{"compound": "SrNi2As2", "space_group": "I4/mmm", "system": "(100) surface, 8.3 Å film", "method": "SevenNet-l3i5 (machine-learned potential)", "surface energy per unit area [J/m^2]": 0.71}
{"compound": "MoP (molybdenum monophosphide)", "space_group": "P-6m2", "system": "(11-20) facet, film 8.0 angstroms in thickness", "method": "DFT (LDA)", "surface energy per unit area [J/m^2]": 2.89}
{"compound": "LiSn", "space_group": "P2/m", "system": "(110) surface, 10.8 Å film", "method": "SevenNet-l3i5 (machine-learned potential)", "surface energy per unit area [J/m^2]": 0.31}
{"compound": "ordered InP0.5As0.5(11-20)", "space_group": "R3m", "system": "film 4.3 angstroms in thickness", "method": "DFT-PBE", "surface energy per unit area [J/m^2]": 0.40}
{"compound": "Au (gold)", "space_group": "Fm-3m", "system": "(001) facet, film 4.1 angstroms in thickness", "method": "DFT-PBEsol", "surface energy per unit area [J/m^2]": 1.25, "observed": "Au (Fm-3m): mean surface energy 1.39 J/m² (polycrystal)"}
{"compound": "TaSiC2", "space_group": "R3m", "system": "(11-20) surface, 6.4 Å film", "method": "MACE-MPA-0 (machine-learned potential)", "surface energy per unit area [J/m^2]": 1.69}
{"compound": "Ag2CuSn", "space_group": "Pmn21", "system": "(100) surface, 6.9 Å film", "method": "DFT-r2SCAN", "remark": "doubtful: it includes the strain energy of another functional's geometry", "surface energy per unit area [J/m^2]": 0.73}
{"compound": "CuPt-ordered In0.5Ga0.5As(11-20)", "space_group": "R3m", "system": "film 4.2 angstroms in thickness", "method": "DFT-PBE", "remark": "doubtful: it includes the strain energy of another functional's geometry", "surface energy per unit area [J/m^2]": 0.39}